[r2SCAN-L] Hf2TiVO8 [Pmmm]: density of states within about 0.4 eV of the Fermi level = 0.117 states/eV per atom, spin polarisation near the Fermi level = 97.96 %, largest spin moment on one atom = 1.004 μB
[DFT (r2SCAN)] Zr2Ru12Si7 [P-6]: density of states within about 0.4 eV of the Fermi level = 0.769 states/eV per atom
[N12] Pd12Au3Sb [P4/mmm], neutral H(i) center, periodic cell with 32 atoms: density of states within about 0.4 eV of the Fermi level = 1.014 states/eV per atom
[DFT (r2SCAN)] NbIrCo2 [P4/mmm], Mn substituting for Co, 1 in 16: density of states within about 0.4 eV of the Fermi level = 0.636 states/eV per atom, spin polarisation near the Fermi level = -54.92 %, net spin moment of the cell = 15.86 μB, largest spin moment on one atom = 3.398 μB
[rVV10] Zr3TaS8 [R-3m], neutral C(i) center, periodic cell with 24 atoms: density of states within about 0.4 eV of the Fermi level = 0.285 states/eV per atom
[r2SCAN+rVV10] NbMo3S2Se6 [P3m1]: density of states within about 0.4 eV of the Fermi level = 0.222 states/eV per atom
[hybrid DFT (HSE06)] CuFe2S3 [Pnma], neutral H(i) center, periodic cell with 24 atoms (remark: doubtful: the cells may be in different spin or electronic states, so their differences needn't come from the stated change): density of states within about 0.4 eV of the Fermi level = 0.128 states/eV per atom
[rMS-RPBEl] HfCoGe2 [P4/nmm], W(Hf) center, on 1 of 8 sublattice sites: density of states within about 0.4 eV of the Fermi level = 0.480 states/eV per atom